Task: estimate the HSE06 result for AlIn2Ga2Sb5 (P1) (remark: doubtful: it includes the strain energy of another functional's geometry).
Answer: energy of mixing from In3Ga2Sb5 and Al3Ga2Sb5 in the C2 structure 0.915 meV/atom